Relaxed structures from a DFT study of interstitial H near the interface of SiO2 on relaxed Si0.25Ge0.75(001)

They can include metastable forms and reference structures, such as a clean host or a free molecule. Learned potentials proposed many of the starting structures, and made any amorphous part.

A periodic cell (Ge70H5O72Si66, net moment 1 μB), relaxed in r2SCAN:
213
Lattice="11.2212 0 0 0 11.2212 0 0.0683 0.5976 30.4881" pbc="T T T"
O 10.603 5.553 0.098
O 11.155 0.337 0.339
O 3.588 11.139 0.438
Ge 6.692 1.187 0.513
Ge 1.687 7.433 0.468
O 5.384 9.311 0.462
Si 4.821 4.824 0.712
Si 6.695 6.391 0.715
Si 0.986 1.502 0.815
Si 10.1 10.399 0.823
Si 9.649 4.497 0.885
Si 5.899 8.38 1.714
Si 2.779 0.391 1.819
Ge 2.927 5.822 1.849
Ge 5.697 2.949 1.948
Ge 0.118 8.664 1.94
Ge 8.364 0.209 2.048
Ge 11.058 3.041 2.111
Ge 8.323 5.759 2.312
Ge 4.191 1.614 3.333
Ge 1.484 4.409 3.299
Ge 4.309 7.27 3.274
Ge 7.063 9.831 3.323
Ge 1.598 10.032 3.307
Ge 9.869 7.295 3.386
Ge 9.728 1.622 3.55
Ge 7.05 4.21 3.615
Ge 0.045 0.124 4.742
Ge 5.606 0.098 4.693
Ge 0.067 5.816 4.703
Si 2.935 8.636 4.741
Si 2.832 3.007 4.753
Ge 5.564 5.748 4.784
Si 8.484 8.61 4.821
Si 8.481 2.984 5.043
Ge 1.46 1.562 6.123
Ge 1.484 7.229 6.099
Ge 7.033 7.186 6.132
Ge 7.018 1.506 6.196
Si 4.176 4.361 6.173
Si 4.247 9.983 6.158
Si 9.859 9.974 6.172
Si 10.003 4.517 6.313
H 10.868 5.409 7.301
Ge 5.621 8.594 7.548
Ge 0.061 2.899 7.59
Ge 5.577 2.948 7.556
Ge 2.804 5.758 7.557
Ge 8.375 5.791 7.599
Ge 0.019 8.572 7.554
Ge 8.456 11.329 7.583
Ge 2.852 11.359 7.551
Ge 9.829 1.543 9.008
Ge 4.199 1.566 9.02
Ge 1.443 4.326 9.01
Ge 7.021 4.315 9.001
Ge 4.209 7.182 8.973
Ge 9.799 7.196 9.01
Ge 7.045 9.943 9.008
Ge 1.444 9.954 8.997
Si 2.852 2.986 10.416
Si 8.464 2.96 10.386
Ge 5.594 5.748 10.389
Ge 11.201 5.722 10.385
Si 2.848 8.572 10.392
Si 8.428 8.592 10.411
Ge 0.024 11.355 10.427
Ge 5.633 11.368 10.41
Ge 1.461 1.6 11.804
Ge 7.078 1.59 11.796
Si 9.815 4.32 11.78
Si 4.21 4.357 11.787
Ge 1.437 7.139 11.75
Ge 7.022 7.176 11.775
Si 4.23 9.95 11.759
Si 9.801 9.955 11.76
Ge 8.416 5.715 13.146
Ge 11.176 8.528 13.093
Ge 5.657 3.046 13.173
Ge 11.236 2.998 13.22
Ge 2.813 5.707 13.209
Ge 5.579 8.563 13.195
Ge 2.901 11.374 13.158
Ge 8.48 11.362 13.196
Ge 1.386 9.945 14.423
Ge 4.336 1.597 14.585
Ge 9.838 1.596 14.645
Ge 9.827 7.076 14.559
Ge 4.131 7.177 14.639
Ge 7.078 9.912 14.585
Ge 1.439 4.332 14.734
Ge 6.997 4.455 14.692
Si 8.503 8.518 15.936
Si 2.659 8.586 15.923
Si 8.427 3.017 15.996
Ge 0.08 11.337 15.958
Ge 5.753 11.359 16.006
Si 2.879 2.863 16.052
Ge 11.235 5.808 16.142
Ge 5.559 5.914 16.148
Ge 3.767 10.36 17.038
Si 2.037 0.85 17.133
Si 10.306 9.502 17.114
Si 7.214 1.546 17.345
Si 0.832 7.827 17.261
Si 4.263 4.29 17.389
Si 7.055 7.383 17.438
Ge 9.9 4.201 17.5
H 10.92 3.158 17.982
O 8.426 0.897 18.283
O 7.736 6.27 18.402
O 3.299 5.076 18.51
O 6.489 8.545 18.47
H 3.968 10.004 18.507
Si 5.55 2.663 18.551
O 9.888 9.928 18.655
O 1.86 0.798 18.794
O 1.028 7.705 18.911
O 4.366 1.604 18.987
Si 8.883 5.502 19.239
Si 9.01 11.079 19.379
Si 2.928 1.583 19.728
O 0.894 5.221 19.667
Si 2.383 4.622 19.771
O 9.946 6.614 19.78
O 2.275 3.04 19.857
O 6.229 3.175 19.931
Si 0.328 6.708 19.979
Si 6.654 9.161 19.963
O 7.705 10.383 20.046
O 9.974 0.614 20.463
O 8.16 4.831 20.535
O 5.211 9.694 20.506
Si 6.711 4.27 20.998
O 5.587 5.434 21.04
O 7.153 8.011 21.012
O 3.185 0.994 21.194
O 2.989 5.116 21.174
O 3.963 7.511 21.267
O 0.673 7.165 21.485
Si 4.227 5.979 21.707
Si 4.417 8.989 21.741
Si 10.556 11.463 21.941
O 3.124 9.825 22.209
O 10.046 9.948 22.16
O 0.944 11.449 22.193
O 6.84 3.508 22.404
Si 2.553 11.34 22.384
Si 6.937 7.99 22.621
O 5.531 8.771 22.927
O 9.897 1.238 23.024
Si 0.509 6.905 23.068
O 6.906 6.472 23.165
O 4.235 5.837 23.319
O 11.022 5.486 23.375
O 8.142 8.684 23.398
Si 9.666 9.146 23.499
O 10.753 7.998 23.724
O 3.092 0.643 23.819
O 1.935 6.993 23.807
Si 6.564 3.057 23.924
O 5.178 2.249 24.073
Si 9.319 1.957 24.348
O 9.834 3.465 24.343
O 7.707 2 24.354
Si 3.216 6.302 24.492
Si 10.139 4.999 24.64
Si 7.182 5.928 24.671
O 6.58 4.424 24.816
O 8.784 5.856 24.849
O 9.695 10.088 24.774
Si 4.077 1.381 24.877
O 2.81 5 25.341
O 3.931 7.387 25.449
O 9.81 1.234 25.713
O 3.177 2.423 25.714
O 6.528 6.996 25.715
O 4.769 11.578 25.944
O 10.991 5.134 25.999
Si 10.236 10.925 26.003
O 0.63 10.809 26.125
Si 3.225 3.871 26.409
Si 5.189 7.592 26.447
O 5.219 9.158 26.881
O 4.669 4.176 27.064
Si 4.519 10.591 27.221
O 9.589 10.302 27.352
O 2.912 10.453 27.391
Si 1.431 11.048 27.518
O 2.196 3.866 27.63
Si 10.746 5.096 27.588
O 1.332 1.397 27.843
O 5.003 6.702 27.789
O 9.243 5.606 27.933
O 10.954 3.584 28.174
Si 5.252 5.152 28.207
O 6.82 4.766 28.313
O 0.591 6.13 28.253
Si 1.19 2.893 28.409
Si 10.298 9.767 28.703
O 0.64 10.236 28.678
O 5.061 11.181 28.652
O 10.332 8.17 28.894
Si 8.085 5.445 29.047
Si 0.188 7.095 29.497
O 4.55 4.942 29.65
O 7.545 6.844 29.719
H 7.448 2.335 29.757
O 9.492 10.422 29.936
O 1.586 2.877 29.968
O 8.681 4.49 30.234
Si 5.116 11.354 30.289
H 2.76 9.051 30.425

A periodic cell (Ge70H5O72Si66, net moment 1 μB), relaxed in r2SCAN:
213
Lattice="11.2212 0 0 0 11.2212 0 0.0683 0.5976 30.4881" pbc="T T T"
O 10.557 5.551 0.089
O 11.128 0.307 0.333
O 5.36 9.286 0.439
O 3.561 11.112 0.424
Ge 6.663 1.166 0.489
Ge 1.662 7.416 0.466
Si 4.785 4.809 0.693
Si 6.67 6.368 0.701
Si 0.959 1.477 0.796
Si 10.073 10.364 0.808
Si 9.618 4.472 0.863
Si 5.87 8.358 1.696
Si 2.748 0.364 1.802
Ge 2.894 5.804 1.848
Ge 5.654 2.926 1.912
Ge 0.088 8.634 1.94
Ge 8.332 0.176 2.013
Ge 11.028 3.022 2.084
Ge 8.295 5.723 2.296
Ge 4.156 1.592 3.307
Ge 1.429 4.397 3.295
Ge 4.286 7.253 3.263
Ge 7.032 9.807 3.298
Ge 1.569 10.014 3.297
Ge 9.847 7.245 3.382
Ge 9.694 1.583 3.502
Ge 6.994 4.179 3.574
Ge 0.019 0.118 4.727
Si 2.787 2.994 4.71
Si 2.903 8.612 4.728
Ge 5.572 11.294 4.665
Ge 5.546 5.731 4.771
Ge 0.018 5.777 4.753
Si 8.461 8.577 4.779
Si 8.421 2.928 4.973
Ge 1.415 1.587 6.111
Si 4.116 4.351 6.118
Ge 1.46 7.214 6.109
Ge 7.048 7.153 6.12
Si 9.841 9.927 6.12
Si 4.217 9.964 6.14
Ge 6.977 1.472 6.168
Si 9.848 4.374 6.179
Ge 2.828 0.153 7.525
Ge 5.521 2.948 7.481
Ge 2.802 5.761 7.546
Ge 5.622 8.579 7.521
Ge 11.236 8.582 7.546
Ge 8.444 11.282 7.512
Ge 11.234 2.982 7.551
Ge 8.452 5.756 7.558
Ge 9.823 1.502 8.896
Ge 6.96 4.33 8.881
Ge 4.189 1.571 8.994
Ge 1.427 4.352 9.001
Ge 4.212 7.189 8.963
Ge 9.822 7.185 9.002
Ge 7.041 9.936 8.982
Ge 1.438 9.977 8.989
Si 8.172 2.699 10.06
Si 2.845 2.998 10.39
Ge 5.607 5.749 10.366
Ge 0.048 5.793 10.404
Si 2.859 8.598 10.375
Si 8.435 8.591 10.384
Ge 5.604 11.344 10.385
Ge 11.234 11.39 10.407
H 9.18 3.607 11.059
Si 9.81 9.968 11.733
Ge 7.024 1.548 11.778
Ge 1.465 1.625 11.794
Si 4.212 4.374 11.764
Ge 1.484 7.193 11.764
Ge 7.041 7.176 11.757
Si 4.23 9.951 11.754
Si 10.069 4.553 12.04
Ge 5.669 3.071 13.149
Ge 11.193 8.567 13.091
Ge 2.915 11.399 13.145
Ge 2.842 5.731 13.213
Ge 8.438 5.793 13.208
Ge 5.605 8.576 13.183
Ge 8.504 11.389 13.172
Ge 0.12 3.029 13.311
Ge 1.402 9.982 14.425
Ge 4.357 1.625 14.575
Ge 9.858 1.622 14.641
Ge 9.855 7.149 14.597
Ge 4.161 7.2 14.641
Ge 7.106 9.94 14.57
Ge 7.013 4.47 14.687
Ge 1.52 4.366 14.801
Si 2.678 8.613 15.916
Si 8.442 3.035 15.994
Si 8.528 8.584 15.963
Ge 0.105 11.373 15.967
Ge 5.773 11.382 15.986
Si 2.952 2.888 16.089
Ge 0.039 5.841 16.156
Ge 5.589 5.938 16.152
Ge 3.793 10.383 17.027
Si 2.073 0.878 17.136
Si 10.335 9.544 17.136
Si 7.23 1.559 17.338
Si 0.855 7.861 17.27
Si 4.32 4.319 17.423
Si 7.078 7.416 17.436
Ge 9.913 4.228 17.5
H 10.931 3.182 17.979
O 8.439 0.904 18.275
O 7.756 6.303 18.402
O 3.326 5.098 18.523
O 6.492 8.569 18.466
H 4.001 10.027 18.495
Si 5.589 2.681 18.571
O 9.927 9.96 18.682
O 1.893 0.811 18.796
O 1.059 7.735 18.918
O 4.397 1.634 19.011
Si 8.9 5.533 19.241
Si 9.022 11.101 19.386
Si 2.95 1.605 19.734
O 0.911 5.247 19.658
Si 2.397 4.641 19.772
O 9.968 6.645 19.77
O 2.285 3.058 19.852
O 6.304 3.162 19.945
Si 0.348 6.734 19.976
Si 6.661 9.179 19.961
O 7.716 10.397 20.046
O 9.972 0.65 20.472
O 8.18 4.873 20.546
O 5.217 9.71 20.504
Si 6.744 4.278 21.009
O 5.59 5.413 21.039
O 7.152 8.021 21.003
O 3.195 1.013 21.201
O 2.991 5.128 21.183
O 3.988 7.513 21.264
O 0.684 7.187 21.484
Si 4.239 5.98 21.711
Si 4.424 8.997 21.736
Si 10.562 11.482 21.942
O 10.048 9.966 22.148
O 3.125 9.829 22.193
O 0.951 11.46 22.188
O 6.879 3.522 22.416
Si 2.56 11.346 22.379
Si 6.939 7.997 22.613
O 5.538 8.787 22.924
O 9.909 1.252 23.031
Si 0.516 6.928 23.066
O 6.899 6.479 23.157
O 4.24 5.84 23.322
O 11.027 5.509 23.371
O 8.152 8.681 23.383
Si 9.668 9.162 23.486
O 10.765 8.025 23.723
O 3.104 0.639 23.814
O 1.944 7.014 23.799
Si 6.578 3.064 23.93
O 5.189 2.256 24.062
O 9.836 3.481 24.335
O 7.716 2.006 24.37
Si 9.329 1.97 24.354
Si 3.214 6.309 24.488
Si 10.141 5.015 24.63
Si 7.183 5.937 24.664
O 6.585 4.433 24.82
O 8.786 5.873 24.834
O 9.671 10.115 24.754
Si 4.085 1.39 24.866
O 2.784 5.01 25.329
O 3.932 7.387 25.449
O 9.829 1.248 25.717
O 3.174 2.434 25.687
O 6.532 7.005 25.707
O 4.772 11.593 25.939
O 10.988 5.145 25.993
Si 10.233 10.929 25.989
O 0.625 10.787 26.1
Si 3.206 3.877 26.391
Si 5.193 7.599 26.44
O 5.227 9.166 26.862
O 4.649 4.196 27.039
Si 4.516 10.593 27.204
O 9.584 10.299 27.333
O 2.909 10.439 27.36
Si 1.426 11.03 27.492
O 2.182 3.851 27.615
Si 10.732 5.08 27.578
O 1.325 1.38 27.81
O 5.008 6.715 27.785
O 9.226 5.588 27.917
O 10.937 3.56 28.144
Si 5.234 5.158 28.192
O 6.797 4.754 28.298
O 0.58 6.096 28.263
Si 1.174 2.872 28.384
O 5.042 11.176 28.64
Si 10.295 9.75 28.678
O 0.636 10.222 28.656
O 10.33 8.152 28.856
Si 8.065 5.428 29.029
Si 0.167 7.077 29.491
O 4.515 4.946 29.626
H 7.415 2.312 29.731
O 7.526 6.824 29.707
O 1.56 2.845 29.946
O 9.482 10.387 29.914
O 8.659 4.463 30.207
Si 5.091 11.335 30.277
H 2.733 9.034 30.42

A periodic cell (Ge70H5O72Si66, charge +1), relaxed in r2SCAN:
213
Lattice="11.2212 0 0 0 11.2212 0 0.0683 0.5976 30.4881" pbc="T T T"
O 10.601 5.56 0.111
O 11.152 0.305 0.352
O 3.587 11.117 0.444
Ge 6.686 1.167 0.488
Ge 1.686 7.422 0.458
O 5.387 9.299 0.465
Si 4.819 4.81 0.692
Si 6.698 6.376 0.705
Si 0.984 1.477 0.802
Si 10.096 10.361 0.811
Si 9.652 4.489 0.878
Si 5.899 8.362 1.709
Si 2.774 0.371 1.815
Ge 2.936 5.817 1.835
Ge 5.683 2.928 1.915
Ge 0.117 8.636 1.944
Ge 8.352 0.172 2.013
Ge 11.062 3.027 2.095
Ge 8.324 5.746 2.308
Ge 4.194 1.594 3.321
Ge 1.508 4.386 3.277
Ge 4.308 7.257 3.275
Ge 7.064 9.809 3.318
Ge 1.592 10.014 3.305
Ge 9.872 7.266 3.402
Ge 9.726 1.572 3.496
Ge 7.02 4.197 3.571
Ge 0.05 0.122 4.741
Si 2.847 2.994 4.744
Ge 0.11 5.795 4.702
Si 2.924 8.617 4.741
Ge 5.598 11.295 4.684
Ge 5.562 5.728 4.783
Si 8.504 8.612 4.822
Si 8.414 2.897 4.955
Si 10.074 4.184 5.995
Ge 1.472 1.563 6.124
Ge 1.489 7.218 6.131
Ge 7.007 7.221 6.114
Ge 6.995 1.467 6.205
Si 4.172 4.358 6.175
Si 4.227 9.978 6.155
Si 9.862 9.984 6.176
H 9.348 5.215 6.928
Ge 5.571 2.943 7.548
Ge 0.087 2.927 7.593
Ge 2.829 5.77 7.572
Ge 0.035 8.601 7.556
Ge 5.608 8.623 7.563
Ge 8.466 11.336 7.595
Ge 2.856 11.366 7.558
Ge 8.188 6.019 7.86
Ge 4.196 1.576 9.032
Ge 9.836 1.568 9.005
Ge 1.442 4.373 9.016
Ge 4.216 7.199 8.993
Ge 1.452 9.972 9.016
Ge 7.047 9.964 9.023
Ge 6.985 4.28 9.055
Ge 9.865 7.274 9.095
Si 2.836 3 10.418
Si 8.479 2.962 10.413
Ge 11.214 5.732 10.435
Ge 5.58 5.766 10.427
Si 2.851 8.586 10.411
Ge 0.024 11.379 10.434
Ge 5.631 11.384 10.428
Si 8.42 8.632 10.457
Ge 1.46 1.614 11.819
Ge 7.079 1.6 11.817
Si 9.813 4.33 11.81
Si 4.193 4.364 11.806
Ge 1.449 7.161 11.782
Ge 7.025 7.187 11.804
Si 4.232 9.963 11.777
Si 9.809 9.989 11.788
Ge 11.177 8.547 13.114
Ge 11.239 3.008 13.242
Ge 5.653 3.058 13.187
Ge 2.814 5.719 13.236
Ge 8.417 5.726 13.173
Ge 5.578 8.577 13.215
Ge 2.903 11.389 13.172
Ge 8.48 11.382 13.225
Ge 1.389 9.963 14.44
Ge 4.337 1.607 14.601
Ge 9.832 7.089 14.577
Ge 7.08 9.923 14.603
Ge 9.84 1.613 14.67
Ge 6.992 4.466 14.711
Ge 4.135 7.189 14.66
Ge 1.44 4.342 14.758
Si 8.504 8.528 15.948
Si 2.661 8.601 15.936
Si 8.426 3.032 16.015
Ge 0.081 11.349 15.976
Ge 5.753 11.369 16.02
Si 2.883 2.873 16.069
Ge 11.234 5.818 16.162
Ge 5.559 5.924 16.167
Si 2.04 0.86 17.148
Si 10.305 9.511 17.127
Ge 3.77 10.371 17.053
Si 0.835 7.839 17.273
Si 7.215 1.554 17.358
Si 4.265 4.3 17.409
Si 7.057 7.393 17.45
Ge 9.9 4.213 17.522
H 10.923 3.164 17.984
O 8.429 0.898 18.281
O 7.739 6.277 18.405
O 3.295 5.087 18.519
O 6.489 8.558 18.47
H 3.974 10.013 18.52
Si 5.553 2.67 18.568
O 9.884 9.931 18.664
O 1.862 0.802 18.804
O 1.032 7.718 18.918
O 4.364 1.616 18.996
Si 8.884 5.519 19.257
Si 9.008 11.085 19.389
Si 2.926 1.593 19.741
O 0.89 5.235 19.669
Si 2.377 4.631 19.781
O 9.948 6.634 19.783
O 2.268 3.047 19.853
O 6.25 3.176 19.937
Si 0.33 6.723 19.989
Si 6.651 9.168 19.969
O 7.699 10.392 20.05
O 9.974 0.622 20.465
O 8.162 4.848 20.549
O 5.205 9.696 20.507
Si 6.716 4.274 21.012
O 5.58 5.425 21.043
O 7.15 8.011 21.007
O 3.186 1.003 21.204
O 2.983 5.117 21.185
O 3.963 7.508 21.267
O 0.678 7.179 21.491
Si 4.225 5.978 21.715
Si 4.413 8.987 21.743
Si 10.556 11.464 21.943
O 3.121 9.824 22.206
O 10.044 9.949 22.154
O 0.945 11.45 22.192
O 6.851 3.506 22.411
Si 2.552 11.339 22.388
Si 6.936 7.986 22.619
O 5.531 8.768 22.927
O 9.898 1.238 23.026
Si 0.513 6.918 23.075
O 6.907 6.467 23.159
O 4.235 5.837 23.325
O 11.031 5.495 23.375
O 8.143 8.678 23.391
Si 9.663 9.149 23.494
O 10.756 8.008 23.731
O 3.094 0.636 23.823
O 1.94 7.006 23.811
Si 6.571 3.054 23.931
O 5.184 2.246 24.072
O 9.842 3.466 24.337
O 7.713 2 24.366
Si 9.326 1.959 24.351
Si 3.215 6.306 24.496
Si 10.144 5 24.633
Si 7.188 5.925 24.666
O 6.584 4.423 24.82
O 8.79 5.856 24.845
O 9.678 10.098 24.765
Si 4.08 1.381 24.873
O 2.797 5.006 25.344
O 3.935 7.384 25.457
O 9.826 1.238 25.716
O 3.177 2.425 25.705
O 6.537 6.994 25.711
O 4.77 11.582 25.946
O 10.995 5.13 25.997
Si 10.237 10.923 25.993
O 0.629 10.788 26.114
Si 3.222 3.871 26.4
Si 5.201 7.592 26.442
O 5.235 9.157 26.875
O 4.668 4.182 27.051
Si 4.521 10.582 27.209
O 9.59 10.297 27.343
O 2.916 10.43 27.381
Si 1.435 11.027 27.502
O 2.202 3.852 27.631
Si 10.75 5.074 27.581
O 1.341 1.376 27.831
O 5.023 6.707 27.792
O 9.248 5.587 27.935
O 10.956 3.56 28.163
Si 5.252 5.152 28.194
O 6.816 4.752 28.324
O 0.597 6.096 28.265
Si 1.194 2.871 28.393
O 5.053 11.166 28.65
Si 10.304 9.748 28.682
O 0.644 10.22 28.67
O 10.341 8.15 28.873
Si 8.087 5.43 29.041
Si 0.187 7.078 29.487
O 4.537 4.943 29.635
H 7.455 2.319 29.743
O 7.556 6.832 29.72
O 9.496 10.384 29.927
O 1.582 2.847 29.958
O 8.682 4.479 30.237
Si 5.109 11.335 30.278
H 2.76 9.051 30.44

A periodic cell (Ge70H5O72Si66, charge +1), relaxed in r2SCAN:
213
Lattice="11.2212 0 0 0 11.2212 0 0.0683 0.5976 30.4881" pbc="T T T"
O 10.592 5.573 0.106
O 11.148 0.331 0.344
O 3.581 11.14 0.433
Ge 6.678 1.194 0.479
Ge 1.677 7.443 0.455
O 5.377 9.318 0.454
Si 4.798 4.832 0.694
Si 6.684 6.394 0.701
Si 0.977 1.504 0.797
Si 10.09 10.389 0.807
Si 9.639 4.508 0.875
Si 5.89 8.384 1.698
Si 2.768 0.394 1.805
Ge 2.908 5.834 1.843
Ge 5.676 2.952 1.909
Ge 0.11 8.661 1.938
Ge 8.35 0.212 2.006
Ge 11.047 3.048 2.091
Ge 8.314 5.769 2.304
Ge 4.18 1.622 3.31
Ge 1.453 4.425 3.296
Ge 4.298 7.279 3.262
Ge 7.055 9.844 3.293
Ge 1.587 10.04 3.299
Ge 9.868 7.291 3.396
Ge 9.716 1.607 3.503
Ge 7.018 4.208 3.566
Ge 0.043 0.148 4.732
Ge 5.59 0.096 4.665
Si 2.812 3.019 4.717
Si 2.921 8.637 4.728
Ge 0.039 5.802 4.751
Ge 5.569 5.76 4.762
Si 8.491 8.649 4.789
Si 8.442 2.958 4.967
Ge 1.44 1.611 6.118
Si 4.144 4.388 6.125
Ge 1.474 7.24 6.105
Ge 7.056 7.216 6.091
Si 4.235 9.991 6.14
Ge 7.012 1.492 6.16
Si 9.875 4.388 6.175
Si 9.862 9.997 6.161
Ge 2.85 0.169 7.533
Ge 5.519 2.922 7.473
Ge 2.815 5.79 7.548
Ge 8.512 5.848 7.506
Ge 0.037 8.609 7.549
Ge 5.638 8.617 7.526
Ge 0.045 3.008 7.561
Ge 8.46 11.35 7.575
Ge 6.793 4.607 8.691
Ge 9.9 1.539 8.97
Ge 4.202 1.577 9.024
Ge 1.456 4.37 9.002
Ge 4.197 7.242 8.954
Ge 9.853 7.218 9.019
Ge 1.469 9.978 8.993
Ge 7.064 9.954 8.997
H 7.746 3.691 9.754
Si 2.85 3.001 10.403
Ge 11.24 5.746 10.404
Ge 5.557 5.827 10.399
Si 2.857 8.605 10.397
Si 8.449 8.602 10.399
Ge 0.06 11.359 10.427
Ge 5.652 11.372 10.401
Si 8.692 2.769 10.609
Ge 1.487 1.607 11.812
Si 4.223 4.359 11.774
Ge 1.471 7.159 11.768
Ge 7.06 7.187 11.774
Si 4.255 9.962 11.766
Si 9.828 9.958 11.755
Ge 7.077 1.542 11.861
Si 9.903 4.351 11.853
Ge 11.201 8.539 13.103
Ge 5.675 3.064 13.182
Ge 2.845 5.714 13.217
Ge 8.434 5.722 13.166
Ge 5.607 8.568 13.198
Ge 8.515 11.335 13.234
Ge 2.929 11.384 13.165
Ge 0.076 2.996 13.271
Ge 1.408 9.96 14.431
Ge 4.359 1.604 14.592
Ge 9.857 7.085 14.569
Ge 4.159 7.185 14.646
Ge 7.1 9.898 14.61
Ge 9.863 1.6 14.666
Ge 7.017 4.463 14.707
Ge 1.488 4.347 14.768
Si 2.683 8.597 15.925
Si 8.448 3.024 16.008
Si 8.53 8.513 15.953
Ge 0.105 11.342 15.974
Ge 5.776 11.364 16.011
Si 2.918 2.868 16.072
Ge 0.037 5.814 16.158
Ge 5.58 5.922 16.158
Ge 3.792 10.366 17.042
Si 2.065 0.856 17.143
Si 10.328 9.507 17.127
Si 0.858 7.837 17.268
Si 7.233 1.55 17.351
Si 4.293 4.301 17.41
Si 7.076 7.384 17.448
Ge 9.921 4.207 17.518
H 10.942 3.157 17.98
O 8.449 0.893 18.271
O 7.747 6.261 18.402
O 3.313 5.093 18.506
O 6.507 8.552 18.464
H 3.999 10.008 18.509
Si 5.577 2.67 18.57
O 9.906 9.93 18.662
O 1.888 0.796 18.798
O 1.055 7.72 18.912
O 4.388 1.618 18.999
Si 8.9 5.515 19.254
Si 9.025 11.083 19.384
Si 2.945 1.596 19.737
O 0.906 5.237 19.656
O 2.283 3.05 19.831
Si 2.393 4.634 19.767
O 9.965 6.637 19.764
O 6.285 3.176 19.933
Si 0.345 6.724 19.98
Si 6.665 9.167 19.963
O 7.713 10.391 20.039
O 9.986 0.625 20.459
O 5.218 9.697 20.494
O 8.183 4.854 20.554
Si 6.734 4.279 21.011
O 5.593 5.425 21.032
O 7.161 8.013 21.004
O 3.195 1.015 21.204
O 2.998 5.118 21.172
O 3.977 7.511 21.258
O 0.684 7.178 21.483
Si 4.238 5.981 21.706
Si 4.423 8.992 21.732
Si 10.564 11.472 21.941
O 3.13 9.831 22.191
O 10.049 9.957 22.151
O 0.952 11.455 22.187
O 6.858 3.515 22.412
Si 2.56 11.345 22.383
Si 6.943 7.992 22.615
O 5.539 8.778 22.917
O 9.903 1.248 23.019
Si 0.518 6.922 23.069
O 6.906 6.473 23.157
O 4.242 5.84 23.316
O 11.032 5.502 23.372
O 8.151 8.682 23.387
Si 9.67 9.156 23.491
O 10.765 8.017 23.723
O 3.101 0.639 23.818
O 1.947 7.01 23.799
Si 6.574 3.062 23.931
O 5.186 2.255 24.068
Si 9.329 1.968 24.346
O 9.842 3.476 24.331
O 7.716 2.006 24.362
Si 3.222 6.311 24.486
Si 10.144 5.009 24.63
Si 7.187 5.934 24.666
O 6.585 4.431 24.82
O 8.789 5.866 24.838
O 9.684 10.105 24.762
Si 4.083 1.388 24.87
O 2.804 5.011 25.332
O 3.939 7.392 25.444
O 9.829 1.247 25.709
O 3.176 2.431 25.7
O 6.537 7.004 25.709
O 4.773 11.589 25.94
O 10.99 5.141 25.995
Si 10.239 10.933 25.99
O 0.631 10.799 26.112
Si 3.217 3.877 26.395
Si 5.198 7.602 26.438
O 5.229 9.166 26.873
O 4.659 4.187 27.055
Si 4.52 10.595 27.207
O 9.588 10.311 27.34
O 2.914 10.448 27.38
Si 1.432 11.041 27.503
O 2.187 3.865 27.616
Si 10.74 5.09 27.58
O 1.331 1.39 27.831
O 5.012 6.715 27.784
O 9.236 5.601 27.929
O 10.945 3.576 28.162
Si 5.24 5.162 28.196
O 6.805 4.764 28.322
O 0.585 6.115 28.261
Si 1.183 2.887 28.389
O 5.053 11.185 28.643
Si 10.299 9.765 28.682
O 0.64 10.232 28.669
O 10.33 8.168 28.874
Si 8.075 5.446 29.038
Si 0.178 7.095 29.486
O 4.522 4.962 29.636
H 7.436 2.349 29.73
O 7.539 6.847 29.713
O 9.491 10.409 29.923
O 1.577 2.872 29.952
O 8.671 4.496 30.233
Si 5.104 11.357 30.272
H 2.757 9.063 30.431
